{"formula": "MgAl2O4", "sg": "R3m, rhombohedral", "case": "temperature: 300", "xc": "Boltzmann equation in the hybrid HSE06", "average lattice thermal conductivity at 300 K (HSE06) [W/m-K]": 25.28, "κ_L along the lowest-κ direction at 300 K (HSE06, BTE) [W/m-K]": 24.98, "ratio of κ_L along the most conductive direction to that along the least conductive at 300 K (Boltzmann transport, HSE06)": 1.04, "mode-averaged relative phonon linewidth ⟨Γ/ω⟩ (HSE06 + BTE, 300 K) [%]": 0.85, "κ_C/(κ_P + κ_C) at 300 K (phonon BTE, HSE06) [%]": 2.50, "measured": "MgAl2O4 (Fd-3m): thermal conductivity 15 W/(m K) (ceramic)"}
{"formula": "Cs3Nd(PO4)2", "sg": "P2_1/m, monoclinic", "case": "temperature: 300", "xc": "Boltzmann equation in the hybrid HSE06", "average lattice thermal conductivity at 300 K (HSE06) [W/m-K]": 0.695, "κ_L along the lowest-κ direction at 300 K (HSE06, BTE) [W/m-K]": 0.47, "ratio of κ_L along the most conductive direction to that along the least conductive at 300 K (Boltzmann transport, HSE06)": 2.08, "mode-averaged relative phonon linewidth ⟨Γ/ω⟩ (HSE06 + BTE, 300 K) [%]": 4.31, "κ_C/(κ_P + κ_C) at 300 K (phonon BTE, HSE06) [%]": 33.52}
{"formula": "Al2CS", "sg": "P-3m1", "case": "temperature: 300", "xc": "Boltzmann equation in the hybrid HSE06+D3", "average lattice thermal conductivity at 300 K (HSE06) [W/m-K]": 80.08, "κ_L along the lowest-κ direction at 300 K (HSE06, BTE) [W/m-K]": 6.10, "ratio of κ_L along the most conductive direction to that along the least conductive at 300 K (Boltzmann transport, HSE06)": 19.19, "mode-averaged relative phonon linewidth ⟨Γ/ω⟩ (HSE06 + BTE, 300 K) [%]": 0.45, "κ_C/(κ_P + κ_C) at 300 K (phonon BTE, HSE06) [%]": 0.10}
{"formula": "AcAsO", "sg": "P222_1, orthorhombic", "case": "temperature: 300", "xc": "Boltzmann equation in the hybrid HSE06", "average lattice thermal conductivity at 300 K (HSE06) [W/m-K]": 2.7, "κ_L along the lowest-κ direction at 300 K (HSE06, BTE) [W/m-K]": 1.46, "ratio of κ_L along the most conductive direction to that along the least conductive at 300 K (Boltzmann transport, HSE06)": 2.39, "mode-averaged relative phonon linewidth ⟨Γ/ω⟩ (HSE06 + BTE, 300 K) [%]": 1.72, "κ_C/(κ_P + κ_C) at 300 K (phonon BTE, HSE06) [%]": 4.95}